First-principles data

Within r²SCAN, Ba2PtZn3 (Fmmm) is found to have a spectral width of the hyperbolic regime of 0.00 eV and an absorptive part ε_2 of the interband dielectric function averaged from 800 to 2500 nm of 30.

Within r2SCAN+rVV10 shifted to the HSE06 gap, CaMgSn2Se4 (P2/m) is found to have an index of refraction at 589 nm for light polarized 11° from the c-axis of 3.65, an index of refraction along b at a wavelength of 589 nm of 3.66 and a refractive index at 589 nm for light polarized at 30° to a of 3.79.

Within r²SCAN, Ca4ZrTi3Si4O20 (P-1) is found to have an O 2p orbital occupancy per atom of 5.1 and an occupied O 2p band centre relative to the VBM of -2.21 eV.

Within r2SCAN+rVV10, Fr4IBr3 (Cmmm) is found to have a VB1–VB2 splitting of 0.00 eV.